Calculated properties

| crystal | space group | case | theory | result |
|---|---|---|---|---|
| antifluorite Li$_2$Se | Fm-3m | neutral vacancy on the Se sublattice, simulation box of 48 atoms | DFT (PBE) | mean radial shift ⟨Δr⟩ of the defect's first neighbours (negative if inward) -0.024 Å; largest displacement magnitude among host-lattice atoms 0.024 Å |
| Ca$_2$PbTiO$_6$ | I4/m | - | hybrid DFT (HSE06) | theoretical band gap 3.01 eV |